Computed values

Task: estimate the RPBE result for the (001) surface of YPt2Cu6Au4 [Immm].
Answer: adsorption energy of intact CO$_{2}$ (RPBE) -0.69 eV

Q: What does RPBE give for the (10-11) surface of Ca2Pd3Ag14 [R-3m]?
A: The adsorption energy of intact CO$_{2}$ (RPBE) is -0.46 eV.

Task: estimate the RPBE result for a Ba$_{2}$Pt$_{3}$Ag$_{8}$Cd$_{6}$(10$\bar{1}$1) slab [No. 166].
Answer: adsorption energy of intact CO$_{2}$ (RPBE) -0.50 eV

Task: estimate the RPBE result for a MgV$_{10}$Cu$_{7}$(001) slab [No. 12].
Answer: adsorption energy of intact CO$_{2}$ (RPBE) -0.25 eV